DFT results

crystal, symmetry, theory, incompressibility [GPa]
ScMgIn, P3m1, r2SCAN, 60